Formula & Space group & Theory & Lattice constant a [Å] & Lattice constant c [Å] & Density [g/cm³] & Mean distance to the nearest neighbour [Å] & Shortest distance between two atoms [Å] \\
\hline
Zn4MgO5 & I-4, no. 82 & DFT (PBEsol) & 7.196 & 4.552 & 5.155 & 1.969 & 1.968 \\